ZrMo2Ga4 [I4/mmm, #139] was studied in DFT (PBEsol), where its density of states within about 0.4 eV of the Fermi level equals 0.526 states/eV per atom, its shear modulus (Hill average) equals 77.80 GPa, its Young's modulus (Hill average) equals 201.7 GPa, its elastic constant C11 equals 279.9 GPa, its elastic constant C12 equals 134.3 GPa and its elastic constant C13 equals 84.32 GPa.
Neutral V_La (next to 4 Ge and 3 In) in La2InGe [Amm2, #38] (calculated in a cell of 28 atoms) was studied in hybrid DFT (HSE06), where its density of states within about 0.4 eV of the Fermi level equals 0.615 states/eV per atom.